## InGaZnO4 in P2/m, N on O's site next to Zn on Ga's site, an ordered alloy
r2SCAN meta-GGA results
ε(-1/-2) − Ev: 1.77 eV